compound	symmetry	case	functional	remark	result
PoSbBr	P3m1	sheet, 1 layer	r2SCAN+D3(BJ)	-	energy of cleavage 0.39 J/m²
chromium nitride Cr₃N₂	-	slab cut parallel to the (0001) plane, slab thickness of about 7 Å	HSE03	-	electron work function 5.68 eV
Mg2IrAl3	R-3m	neutral H interstitial, 24-atom cell, from the pure elements	DFT-HSE06	doubtful: it includes the strain energy of another functional's geometry	E_form 0.47 eV
ordered Al₂Se₀.₅S₂.₅	Cm	-	PET-OMat-S+D3(BJ) (machine-learned potential)	-	average volume per atom 19.8 A^3/atom
Ti3Ru2Cu	P4/mmm	(110) surface, 8.6 Å film	HSEsol	-	calculated band-gap energy 0.00 eV
ScCoPdAl	F-43m	-	SevenNet-l3i5 (machine-learned potential)	-	heat of formation -0.71 eV atom⁻¹
LiLuSeS	P1	-	SOGGA	-	orientationally averaged effective hole mass (harmonic average) 0.610 mₑ; energy relative to the composition-weighted average of LiLuS₂ and LiLuSe₂ in their R3̄m forms 6.263 meV per atom
Pt₇Ag₅ intermetallic	Cm	zinc substitutional on platinum (site 5 of 7), 1 in every 21 substituted	DFT-HSE06	-	density of electronic states g(E) within roughly 0.4 eV on either side of the Fermi level 0.568 states/eV per atom